DFT results

| Crystal | Symmetry | System | Method | Remark | Result |
|---|---|---|---|---|---|
| PbGe₃O₈ | P2 | - | DFT-PBEsol | - | calculated band gap 0.73 eV |
| hafnium zirconium tin selenide HfZrSn₂Se₈ | P3̄m1 | As dopant on a Se site (site 2 of 4), 1 in 24 | rev-vdW-DF2 | doubtful: the moment doesn't fit the electron count, so bands are partly filled on this k-mesh | net spin magnetic moment per cell 0.751 μB; maximum atom-resolved spin moment 0.108 μB |